Task: estimate the WC result for tetragonal AgCo3Al4 (P4/mmm) (remark: doubtful: it includes the strain energy of another functional's geometry).
Answer: formation energy from the elements -0.47 eV per atom

Q: What does PET-OMat-S (machine-learned potential) give for cubic Na2LiFeH6 (Fm-3m)?
A: The G_VRH is 26.45 GPa, the VRH-averaged elastic modulus E is 65.04 GPa, the elastic tensor component C11 is 68.07 GPa, the elastic tensor component C12 is 26.08 GPa, the elastic tensor component C44 is 30.87 GPa and the VRH Poisson's ratio is 0.230.